Compound & Symmetry & Functional & Result \\
\hline
rhombohedral CaGa2Sb2 & R-3m & r2SCAN+rVV10 & calculated bandgap 0.00 eV \\
Cr2CoRh9 & P4/mmm & r2SCAN & E_form -0.10 eV atom⁻¹ \\
tetragonal ordered Pd3In0.5Ga0.5 & P4/mmm & r2SCAN & average Bader charge of Pd -0.26 e; average Bader charge of In 0.85 e; average Bader charge of Ga 0.69 e \\
Zr2Ir3Al & P63/mmc & r2SCAN & ⟨V_Bader⟩(Zr) 13.5 Å3; ⟨V_Bader⟩(Ir) 22.3 Å3; ⟨V_Bader⟩(Al) 5.4 Å3 \\
tetragonal LaZn2Sn2 & I4/mmm & r2SCAN & wavelength of the dip in R(λ) 600 nm; reflectance at the dip 55 % \\
monoclinic Pd4Cu2Au3 & C2/m & r2SCAN & atomic volume 15.1 Å³/atom \\
tetragonal Cs4TlF5 & I4 & HSE06 & calculated bandgap 5.89 eV \\
Ni4Cu3Ge & Pmma & r2SCAN & atomic volume 11.1 Å³/atom \\